Simulation summary

formula & symmetry & system & method & remark & result \\
\hline
Ca6SnSiO2 & P4/mmm & +1.2% biaxial strain in the (110) plane & PBEsol+D3 & - & energy relative to the unstrained cell 2.736 meV/atom; mean in-plane stress, positive in tension 1.732 GPa \\
PuB12 & Fm-3m & +1% uniaxial strain along [001] & MACE-MPA-0 (machine-learned potential) & - & energy relative to the unstrained cell 0.542 meV/atom; uniaxial stress, positive in tension 2.228 GPa \\
In2Ga4TeS3Se2 & Cm & +3% shear strain between [010] and [001] & rev-vdW-DF2 & - & energy relative to the unstrained cell 0.660 meV/atom; shear stress 0.276 GPa \\
In3Ga3PSb5 & Pmm2 & -3.6% biaxial strain in the (001) plane, other dimensions held & DFT-r2SCAN & doubtful & energy relative to the unstrained cell 27.50 meV/atom \\
rhombohedral perovskite AlLaO$_3$ & - & +2% biaxial strain in the (10-10) plane, other dimensions held & DFT-r2SCAN & - & energy relative to the unstrained cell 11.18 meV/atom; mean in-plane stress, positive in tension 8.608 GPa \\
PtNiTa & #12 & +2% biaxial strain in the (001) plane & CHGNet 0.3.0 (machine-learned potential) & - & energy relative to the unstrained cell 4.098 meV/atom; mean in-plane stress, positive in tension 2.006 GPa \\
Cu4Zr2Te5S & Cm & +1.5% biaxial strain in the (001) plane & DFT-r2SCAN & - & energy relative to the unstrained cell 3.070 meV/atom; mean in-plane stress, positive in tension 1.401 GPa \\
SnAg$_2$BeSe$_4$ & #121 & +1% biaxial strain in the (001) plane & DFT-r2SCAN & - & energy relative to the unstrained cell 0.927 meV/atom; mean in-plane stress, positive in tension 0.621 GPa \\
SnPb$_3$Se$_3$Te & #38 & -2% biaxial strain in the (001) plane & WC & - & energy relative to the unstrained cell 7.849 meV/atom; mean in-plane stress, positive in tension -2.187 GPa \\
AlCr$_2$TiC$_2$ & #194 & -2% uniaxial strain along [0001] & MACE-MPA-0 (machine-learned potential) & - & energy relative to the unstrained cell 3.264 meV/atom; uniaxial stress, positive in tension -4.921 GPa \\
AuSrO$_2$ & #12 & -1.5% uniaxial strain along [010], other dimensions held & DFT-PBEsol & - & energy relative to the unstrained cell 2.205 meV/atom; uniaxial stress, positive in tension -2.760 GPa \\
Mn2SnPb3 & Fmm2 & +2.4% biaxial strain in the (001) plane, other dimensions held & PET-OMat-S (machine-learned potential) & - & energy relative to the unstrained cell 7.094 meV/atom; mean in-plane stress, positive in tension 1.881 GPa \\
WMo$_3$Zr$_2$O$_{16}$ & #1 & +0.5% biaxial strain in the (001) plane & DFT-r2SCAN & - & energy relative to the unstrained cell 0.282 meV/atom; mean in-plane stress, positive in tension 0.991 GPa \\
AgPd$_4$Mo & #47 & +2.4% biaxial strain in the (010) plane, other dimensions held & PET-OMAD-S (machine-learned potential) & - & energy relative to the unstrained cell 19.91 meV/atom; mean in-plane stress, positive in tension 8.299 GPa \\
NiPt$_3$S$_8$ & #166 & +2.4% biaxial strain in the (10-10) plane, other dimensions held & rev-vdW-DF2 & - & energy relative to the unstrained cell 6.879 meV/atom; mean in-plane stress, positive in tension 2.438 GPa \\
Pd8Ag & I4/mmm & +2.4% biaxial strain in the (001) plane & SevenNet-l3i5 (machine-learned potential) & - & energy relative to the unstrained cell 5.733 meV/atom; mean in-plane stress, positive in tension 2.244 GPa \\
NbAg2 & P6/mmm & +2.25% shear strain between [0001] and [1-100] & PET-MAD-S 1.6 (machine-learned potential) & - & energy relative to the unstrained cell 0.629 meV/atom; shear stress 0.530 GPa \\
C4H10N2O4 & P212121 & -1% biaxial strain in the (001) plane & MACE-MPA-0+D3(BJ) (machine-learned potential) & - & energy relative to the unstrained cell 0.262 meV/atom; mean in-plane stress, positive in tension -0.509 GPa \\
Pd$_3$Si$_4$ & #12 & +2% biaxial strain in the (001) plane & PET-OMat-S (machine-learned potential) & - & energy relative to the unstrained cell 6.591 meV/atom; mean in-plane stress, positive in tension 3.259 GPa \\
beta-quartz SiO$_2$ & - & +1.6% uniaxial strain along [0001], other dimensions held & DFT-r2SCAN & - & energy relative to the unstrained cell 1.964 meV/atom; uniaxial stress, positive in tension 3.329 GPa \\
2H graphite (C) & - & +3% shear strain between [11-20] and [0001] & rVV10 & - & energy relative to the unstrained cell 0.107 meV/atom; shear stress 0.129 GPa \\
ZnCd$_5$SSe$_5$ & #156 & -3% biaxial strain in the (0001) plane & SevenNet-0 (machine-learned potential) & - & energy relative to the unstrained cell 11.65 meV/atom; mean in-plane stress, positive in tension -2.170 GPa \\
InAlFe$_3$Si$_3$ & #2 & -2% biaxial strain in the (001) plane & DFT-r2SCAN & doubtful: two programs disagree under PBEsol & energy relative to the unstrained cell 12.04 meV/atom \\
ZnMg$_4$SeTe$_4$ & #8 & +2.25% biaxial strain in the (001) plane, other dimensions held & SevenNet-l3i5+D3(BJ) (machine-learned potential) & - & energy relative to the unstrained cell 8.401 meV/atom; mean in-plane stress, positive in tension 1.852 GPa \\
AlGa$_2$P$_3$ & #8 & +1% biaxial strain in the (010) plane & PET-OMAD-S (machine-learned potential) & - & energy relative to the unstrained cell 2.086 meV/atom; mean in-plane stress, positive in tension 1.629 GPa \\
Cu$_4$Ti$_3$Co & #99 & +1.8% shear strain between [110] and [001] & SevenNet-l3i5 (machine-learned potential) & - & energy relative to the unstrained cell 0.809 meV/atom; shear stress 1.085 GPa \\
beta-BeO & - & +3% biaxial strain in the (100) plane & PET-MAD-S 1.6+D3(BJ) (machine-learned potential) & - & energy relative to the unstrained cell 16.59 meV/atom; mean in-plane stress, positive in tension 12.33 GPa \\
In$_2$Zn$_2$S$_5$ & #160 & -2.25% biaxial strain in the (11-20) plane, other dimensions held & rev-vdW-DF2 & - & energy relative to the unstrained cell 10.25 meV/atom; mean in-plane stress, positive in tension -3.302 GPa \\
Ag$_3$LaSb$_2$ & #164 & +3.38% shear strain between [1-100] and [11-20] & vdW-DF2 & - & energy relative to the unstrained cell 2.613 meV/atom; shear stress 0.898 GPa \\
Zn$_2$Cd$_3$Se$_2$Te$_3$ & #160 & +2.25% shear strain between [1-100] and [0001] & MACE-MPA-0+D3(BJ) (machine-learned potential) & - & energy relative to the unstrained cell 0.557 meV/atom; shear stress 0.263 GPa \\
Ni$_3$Ir$_7$ & #12 & +2.25% biaxial strain in the (001) plane, other dimensions held & SevenNet-0 (machine-learned potential) & - & energy relative to the unstrained cell 26.36 meV/atom; mean in-plane stress, positive in tension 13.01 GPa \\
Ag$_3$Co$_6$Ru & #156 & +3.6% uniaxial strain along [1-100] & DFT-HSE06 & doubtful & energy relative to the unstrained cell 6.450 meV/atom; uniaxial stress, positive in tension 4.286 GPa \\